Calculations on Na solute in NiSi (nickel monosilicide) (space group Pnma) (rich limits set by the pure elements or spontaneous vacancies, ignoring other compounds) with r²SCAN (remark: this method missed its lab check) yield a Ni-rich equilibrium activation enthalpy of diffusion via V_Si, with its most stable site as the zero of energy of 2.17 eV and a Si-rich equilibrium activation enthalpy of diffusion via V_Si, with its most stable site as the zero of energy of 3.12 eV.

With RPBE on r²SCAN geometries, we obtain for Au solute in TiSi₂ (titanium disilicide) (space group Fddd) (rich limits set by the pure elements or spontaneous vacancies, ignoring other compounds) (remark: the same calculation in r2SCAN missed its lab check) a Ti-rich equilibrium activation enthalpy of diffusion via V_Si, with its most stable site as the zero of energy of 1.97 eV and a Si-rich equilibrium activation enthalpy of diffusion via V_Si, with its most stable site as the zero of energy of 2.97 eV.

With PBEsol on r²SCAN geometries, we obtain for dissolved Zn in MoSi2 (space group I4/mmm) (rich limits set by the pure elements or spontaneous vacancies, ignoring other compounds) (remark: the same calculation in r2SCAN missed its lab check; may not be converged with the cell's size; this route is in doubt) a Mo-rich equilibrium activation enthalpy of diffusion via V_Si, with its most stable site as the zero of energy of 2.59 eV and a Si-rich equilibrium activation enthalpy of diffusion via V_Si, with its most stable site as the zero of energy of 3.49 eV.

Calculations on Cu solute in TaSi₂ (tantalum disilicide) (space group P6₂22) (rich limits set by the pure elements or spontaneous vacancies, ignoring other compounds) with optB86b-vdW on r²SCAN geometries (remark: the same calculation in r2SCAN missed its lab check) yield a Ta-rich equilibrium activation enthalpy of diffusion via V_Si, with its most stable site as the zero of energy of 2.39 eV and a Si-rich equilibrium activation enthalpy of diffusion via V_Si, with its most stable site as the zero of energy of 3.07 eV.

Calculations on Pt solute in CoSi₂ (cobalt disilicide) (space group Fm-3m) (rich limits set by the pure elements or spontaneous vacancies, ignoring other compounds) with r²SCAN (remark: this method missed its lab check; this route is in doubt) yield a Co-rich equilibrium activation enthalpy of diffusion via V_Si, with its most stable site as the zero of energy of 3.82 eV and a Si-rich equilibrium activation enthalpy of diffusion via V_Si, with its most stable site as the zero of energy of 5.89 eV.